DFT results

Crystal; Case; Functional; Remark; Result
transition state of the gas-phase reaction Hf(CH3O)3Cp + Si(NH2)4 → Hf(CH3O)2(NH2)Cp + Si(NH2)3(OCH3); "singlet path, step 2 of 2; second reactant: a molecular model of an amino group; surface modeled: silicon nitride"; ωB97X-D3(BJ); another of the model's groups binds in the highest saddle, which may lie too low; "r(Hf–O) of the scissile bond 2.38 Å; Mayer bond order of the Hf–O bond broken in the reaction 0.27; r(Si–N) of the scissile bond 2.68 Å; Mayer bond order of the Si–N bond broken in the reaction 0.18; Hf-N internuclear distance for the bond formed in going from reactants to products 2.19 Å; bond order (Mayer) of the Hf–N bond formed on going from reactants to products 0.85"
δ-Ni2Si(010) with a flat, clean surface; (1×1) surface cell; DFT-r2SCAN; -; first interlayer spacing relaxation (negative if contracted) -0.6 %